DFT results

surface step cod* → cyclo[CCH₂CH₂CHCHCH₂CH₂CH]* + H* on Rh(100), cod: 1,5-cyclooctadiene by rev-vdW-DF2 → d(C–H) at the transition state for the bond being cleaved 1.48 angstrom, magnitude of the imaginary frequency at the transition state in the rigid-slab approximation 794 cm^-1, q_ads(TS), net Bader charge -0.33 e, E_ZPE(TS) − E_ZPE(IS) -0.18 eV
c-[CH(O)CHCHCHCH]* + O* → c-[CCHCH(O)CHCH]* + OH* on Ir(100) by rev-vdW-DF2 (remark: the barrier may be too low, as DFT didn't follow the whole path) → d(C–H) at the transition state for the bond being cleaved 1.64 angstrom, transition-state H–O distance for the bond being formed 1.05 angstrom, magnitude of the imaginary frequency at the transition state in the rigid-slab approximation 133 cm^-1, q_ads(TS), net Bader charge -1.13 e, E_ZPE(TS) − E_ZPE(IS) -0.11 eV
reaction Ru(cymene)(chd)* → Ru(cyclo[C(CH(CH2)(CH3))CHCHC(CH3)CHCH])(chd)* + H* on Ru(10-15) precovered with 0.6 cymene per nm², 1.69 nm² cell, chd: 1,3-cyclohexadiene, cymene: p-cymene by rev-vdW-DF2 (remark: the search may have missed a lower arrangement of the layer) → d(C–H) at the transition state for the bond being cleaved 1.55 angstrom, magnitude of the imaginary frequency at the transition state in the rigid-slab approximation 915 cm^-1, q_ads(TS), net Bader charge -1.03 e, E_ZPE(TS) − E_ZPE(IS) -0.12 eV